First-principles data

crystal, space group, method, average volume per atom [Å³ per atom]
TaWS4, "P-6m2, #187", optB86b-vdW, 18.5
Pb2Bi2Se4S, "P-3m1, #164", HSE06+D3, 27.0